Calculated properties

Q: What does B3LYP-D4/C-PCM with 12 explicit outer waters give for the aqueous species BaF(H2O)7⁺ (trigonal dodecahedral, S = 0)?
A: The number of H-bonds accepted from outer-shell waters is 8.